WC run on ScNi4Ga (F-43m) finished: E_f = -0.47 eV per atom
PET-OMat-S+D3(BJ) (machine-learned potential) run on monoclinic CdSb2S4 (C2/m) finished: E_f = -0.46 eV per atom
PET-MAD-S 1.6 (machine-learned potential) run on trigonal Sn2CuAuPd (P3m1) finished: E_f = -0.16 eV per atom
rVV10 run on InSb3Se2Te4 (R3m) finished: E_f = -0.21 eV per atom
HSE06 run on orthorhombic PtLa2Ge3 (Imm2) finished: E_f = -1.05 eV per atom
r2SCAN run on Ta2TiWC3 (R3m) finished: E_f = -0.61 eV per atom
HSE06 run on orthorhombic Ag4SrBa (Immm) finished: E_f = -0.26 eV per atom
r²SCAN+rVV10 run on orthorhombic Ni2TaZr3 (Fmm2) finished: E_f = -0.26 eV per atom
r2SCAN run on orthorhombic CGe2Si2 (Imm2) finished: E_f = 0.36 eV per atom
PET-OMat-S (machine-learned potential) run on La4RuCu (Cmmm) finished: E_f = -0.11 eV per atom
RPA@r²SCAN run on rhombohedral HfZnO3 (R-3) finished: E_f = -2.85 eV per atom
PBEsol run on orthorhombic Bi3Cd2Mg2Li4Sb (Fmm2) finished: E_f = -0.37 eV per atom
r2SCAN run on tetragonal InScYb2O (P4/mmm) finished: E_f = -1.62 eV per atom
HSE06 run on monoclinic ZnCd2SeSTe (C2) finished: E_f = -0.71 eV per atom
HSE06 run on rhombohedral Cd4SSeTe2 (R3m) finished: E_f = -0.65 eV per atom
WC run on CaAgCu4 (F-43m) finished: E_f = -0.13 eV per atom
HSE06 run on tetragonal SnScSr (P4/nmm) (remark: doubtful: it includes the strain energy of another functional's geometry) finished: E_f = -0.62 eV per atom
r2SCAN run on ZnPdNiIn (F-43m) finished: E_f = -0.32 eV per atom
LDA run on monoclinic Cu2AgNi (P2/m) finished: E_f = 0.17 eV per atom
PBEsol run on cubic Ba3GeO (Pm-3m) finished: E_f = -1.38 eV per atom
LDA run on hexagonal GaTi4C2Se (P-6m2) finished: E_f = -1.04 eV per atom
PBEsol run on tetragonal TlLi2AsO4 (I-42m) finished: E_f = -1.58 eV per atom
LDA run on HfMnAu4 (C2/m) (remark: doubtful: it includes the strain energy of another functional's geometry) finished: E_f = -0.25 eV per atom
PBEsol run on tetragonal CuTiSc (P4/nmm) finished: E_f = -0.11 eV per atom